Computed values

According to PET-OMat-S (machine-learned potential), cubic ZrCo7 [Fm-3m] (cell parameters taken from ZrIr7) has a polycrystalline P-wave velocity of 3.026 km s⁻¹, a polycrystalline transverse sound velocity of 1.895 km s⁻¹ and a Debye temperature from elastic wave velocities of 251.4 K.
At the DFT-PBEsol level, orthorhombic MgGa2SnN4 [Pmm2] shows a polycrystalline shear modulus in the Voigt-Reuss-Hill approximation of 75.34 GPa, a Hill-averaged Young's modulus of 193.7 GPa, a VRH Poisson's ratio of 0.285, a polycrystalline P-wave velocity of 6.722 km s⁻¹ and a polycrystalline transverse sound velocity of 3.683 km s⁻¹.
According to SevenNet-0 (machine-learned potential), trigonal La3YLu2O9 [P3m1] (-3% biaxial strain parallel to (10-10)) has an elastic strain energy of 5.310 meV/atom and a ⟨σ∥⟩ (tension positive) of -2.312 GPa.
According to rVV10, monoclinic C4H16Cl4FeN2 [P21/c] (P = 0.5 GPa) has a maximum spin magnetic moment on a single atom of 3.356 Bohr magnetons.